Computed values

Within MS0, LaUW2B8 (space group Amm2) (remark: doubtful: it includes the strain energy of another functional's geometry) is found to have a formation energy of -0.4 eV per atom. Within DFT (r2SCAN), CdZn4S3Te2 (space group Imm2) is found to have a formation energy of -0.7 eV per atom. Within PET-OMat-S (machine-learned potential), a nanosheet of TaPtSe2Te2 (space group Pm) (1 layer) (remark: doubtful: it includes the strain energy of another functional's geometry) is found to have a formation energy of -0.4 eV per atom. Ti2V2ZnAlC2 (space group Imm2) was studied in hybrid DFT (HSE06) (remark: doubtful: it includes the strain energy of another functional's geometry), where its formation energy equals -0.6 eV per atom. Within r2SCAN+D3(BJ), a nanosheet of PtSSe (space group Pm) (1 layer) is found to have a formation energy of -0.4 eV per atom. CdSn5Te5S (space group Cm) was studied in SevenNet-l3i5 (machine-learned potential), where its formation energy equals -0.3 eV per atom. AgGeSiP3 (space group Cm) was studied in DFT (r2SCAN), where its formation energy equals -0.1 eV per atom. Within WC, a nanosheet of ZrSnSe4 (space group C2/m) (1 layer) (remark: doubtful: it includes the strain energy of another functional's geometry) is found to have a formation energy of -0.8 eV per atom. Hf2CoNi6 (space group C2/m) was studied in r2SCAN+rVV10 (remark: doubtful: it includes the strain energy of another functional's geometry), where its formation energy equals -0.4 eV per atom. Within DFT (r2SCAN), BaO6Cl2 (space group Fdd2) is found to have a formation energy of -0.9 eV per atom. When BaO6Cl2 (phase not stated) is measured, the formation enthalpy is -181.7 kcal/mol (298 K). Fe5Pt3Pd2 (space group P4/mmm) was studied in hybrid DFT (HSE06) (remark: doubtful: it includes the strain energy of another functional's geometry), where its formation energy equals -0.4 eV per atom. Within hybrid DFT (HSE06), Y2Au2SiGe (space group Cm) is found to have a formation energy of -0.9 eV per atom. Within PET-OMAD-S (machine-learned potential), Na3LiB4C4 (space group P-6m2) is found to have a formation energy of -0.1 eV per atom. Within r2SCAN+SOC, MgAg2GeTe4 (space group I-42m) (remark: doubtful: it includes the strain energy of another functional's geometry) is found to have a formation energy of -0.3 eV per atom. Ba4Zn6TlGaSn8 (space group I-42m) was studied in hybrid DFT (HSE06), where its formation energy equals -0.4 eV per atom. Ti6VMoC6N2 (space group Pm) was studied in DFT (PBEsol), where its formation energy equals -1.0 eV per atom.